First-principles data

compound  symmetry  case  measured  method  result
monoclinic ZrO2  P2_1/c  (001) surface, 10.4-Å-thick slab  ZrO2 (phase not stated): electron affinity 2.07 eV  RPBE  electron affinity 3.01 eV
AlGa2In3N6  Cm  -  -  mBJ  mean electron mass 0.20 electron masses
Hg4TeSe3  P-43m  -  -  PET-OMAD-S (machine-learned potential)  transverse speed of sound in a polycrystal 1.312 km/s; elastic Debye temperature 141.3 K
Zn3Ni4La2Ge3  P6/mmm  -  -  PET-OMat-S (machine-learned potential)  shear modulus (Hill average) 43.20 GPa; Young's modulus (Hill average) 112.5 GPa; elastic constant C11 145.6 GPa; elastic constant C12 59.86 GPa; elastic constant C13 71.53 GPa; elastic constant C33 159.6 GPa
rock-salt LaSb  Fm-3m  V_La^0 defect, 32 atoms/cell  -  PBE+D3(BJ)  density of states within about 0.4 eV of the Fermi level 0.383 states/eV per atom
WMoGeSi3  Amm2  (010) surface, 6.8 Å film  -  DFT (r2SCAN)  density of states within about 0.2 eV of the Fermi level 0.634 states/eV per atom
Sn3Ge3SeS2Te3  Cm  (010) surface, 18.6-Å-thick slab  -  PET-OMAD-S (machine-learned potential)  surface energy 0.36 J/m²
Ga3Sb2P  Imm2  (010) surface, 6.2 Å film  -  DFT (r2SCAN)  mean distance to the nearest neighbour 2.475 Å; distance between the film's outermost nuclei 4.705 Å; shortest distance between two atoms 2.377 Å
Janus PtSSe  -  free-standing 2D crystal, 5 monolayers  -  rev-vdW-DF2  density of states within about 0.2 eV of the Fermi level 0.173 states/eV per atom
GaInS2  P-6m2  H_i^0 defect, 32-site supercell, all Δμ = 0 relative to the elemental phases  -  PBE+D3(BJ)  defect formation energy 1.36 eV
In3P2Sb  Imm2  -  -  DFT (PBEsol)  volume 28.0 Å³ per atom
V2CN  P4/mmm  (110) surface, 8.3 Å film  -  DFT (PBE)  surface energy 1.10 J/m²